DFT results

compound  space group  case  method  result
BaNb₂O₁₁P₂  R-3c  at T = 300 K  r²SCAN  lattice thermal conductivity within one 100 nm grain (a) 1.6 W/(m K); lattice thermal conductivity within one 100 nm grain (b) 1.6 W/(m K); lattice thermal conductivity within one 100 nm grain (c) 1.1 W/(m K)
Ba2LuBiO6  R-3  electrons  r2SCAN with spin–orbit coupling  highest power factor over relaxation time (300 K) 7.0 ×10¹⁰ W/(m K² s); highest power factor over relaxation time (600 K) 22 ×10¹⁰ W/(m K² s); highest power factor over relaxation time (900 K) 39 ×10¹⁰ W/(m K² s)